First-principles data

crystal  space group  method  atomic volume [Å³/atom]
La2Pd2SiAs  P-6m2  r²SCAN  22.6
YBiRu2O7  Imma  r²SCAN  12.2
ScPt9Sn2  P4/mmm  r²SCAN  16.1
BaBON  P2_1/c  r²SCAN  14.9
ZnB3O4(OH)3  P2_1/c  r²SCAN  8.8
Sc6Co2Sb  Immm  r²SCAN  20.2
SrMgRhZn  R3m  r²SCAN  24.0
VPd2Pt  I4/mmm  r²SCAN  14.6
RaHf(BO3)2  R-3c  r²SCAN  13.4
ScCo4Ga8  I4/mmm  r²SCAN  13.7
MnS6Br2  C2/m  r2SCAN+rVV10  23.9
Ba2AsN2  C2/m  r2SCAN+rVV10  27.1
Sr2ErBiO6  P21/c  r²SCAN  14.7
DyY2In3Te6  C2/m  r2SCAN+rVV10  33.2
Mn2O2Se  I4/mmm  r²SCAN  13.5
InGa4Sn2  C2/c  r²SCAN  23.7